DFT results

Task: estimate the r²SCAN with HSE06 band edges result for V_{Si} in wurtz-stannite Cu2MgSe4Si (remark: further charges may be stable).
Answer: transition level above valence band (+2/+1) 0.28 eV, transition level below conduction band (+2/+1) 1.83 eV, transition level above valence band (-2/-3) 1.81 eV and transition level below conduction band (-2/-3) 0.29 eV